- hydroxylated α-cristobalite SiO2(101) (single silanols, 4.9 OH/nm²), those unreacted O-H bonds that were held in place (5 per cell) around the step O-MoCl4* + N2H4 → O-MoCl3(NHNH2)* + HCl (earlier: MoCl5 binds at O-H and loses Cl as HCl), 1.6 nm² surface cell: finite-field PBEsol (remark: not checked against measurements; each bond is taken as a local mode) total integrated IR intensity of their stretching bands before the step (out-of-plane polarization) 46 km/mol
- β-Si3N4(0001) with 6.0 NH2 and 6.0 NH per nm², those unreacted N-H bonds that were held in place (17 per cell) around the step N-H* + N-HfCl3* → (N)2HfCl2* + HCl (earlier: HfCl4 binds at N-H and loses Cl as HCl), 1.5 nm² cell: finite-field PBEsol (remark: not checked against measurements; another conformer than in r2SCAN+rVV10; each bond is taken as a local mode) total integrated IR intensity of their stretching bands before the step (out-of-plane polarization) 127 km/mol